Simulation summary

## L12 YPt3 (Pm-3m)
DFT-PBE results
average DOS within approximately ±0.2 eV of the Fermi level: 0.690 states/eV per atom
⟨v<sub>F</sub>⟩: 3.999 10⁵ m/s